According to r²SCAN+rVV10, the (0001) face of Ge(SO4)(SeO3) in P-3, no. 147 has a semi-local DFT ionization potential (IP) of 9.93 eV and a CBM depth below vacuum (semi-local functional) of 6.19 eV.
At the r²SCAN+rVV10 level, BiInF8(1 0 0) in P21/c, no. 14 shows a semi-local DFT ionization potential (IP) of 11.00 eV and a CBM depth below vacuum (semi-local functional) of 7.59 eV.